Calculated properties

- reaction TiCpCl* → TiCl* + (Cp)* on Al-terminated Al3Ti(110): RPBE//rev-vdW-DF2 (remark: only an estimate, as no saddle converged) activation barrier from the adsorbed reactant 1.52 eV
- reaction Ti(N(CH3)2)2Cl2* → Ti(N(CH3)2)2Cl* + Cl* on Si-terminated C54-TiSi2(111): r2SCAN+rVV10//rev-vdW-DF2 (remark: the same calculation in rev-vdW-DF2 missed its lab check) activation barrier from the adsorbed reactant 0.95 eV, energy of the transition state relative to the gas-phase reactant -0.89 eV